The (010) surface of Cd2InAsS2 (Cmc21) was studied in r2SCAN, where its surface energy equals 0.4 J/m².
The (11-22) surface plane of INbTe (P31m, #157) was studied in r²SCAN+rVV10, where its surface energy equals 0.3 J/m².